Simulation summary

r2SCAN ΔSCF on r2SCAN+rVV10 geometries run on pristine rhodium (111) substrate, surface Rh atom (bonded to 9 Rh, and to F of the adsorbate; level with the adsorbate-free surface's top heavy atom; one of 2 alike) beside intact adsorbed SF4, surface coverage 1.01 nm⁻² (remark: its lab check passed, but had no case like this) finished: binding energy of the Rh 3d5/2 photoemission line (zero at the Fermi level, calibrated using one measured line) = 306.92 eV, Rh 3d5/2 BE shift from the substrate signal = -0.30 eV, initial-state contribution to the substrate-referenced rhodium 3d5/2 binding-energy shift = -0.33 eV, final-state (screening) contribution to the Rh 3d5/2 binding energy shift from the substrate line = 0.03 eV